First-principles data

Crystal	Case	Functional	Remark	ΔE$_{seg}$ of the lowest-energy segregation site vs. the most stable bulk Cu site (negative = favourable) [eV]
Mg-doped Σ7 (111) twist grain boundary in fcc Cu	areal solute density 0.86 atoms/nm²	r²SCAN	this method missed its lab check	-0.21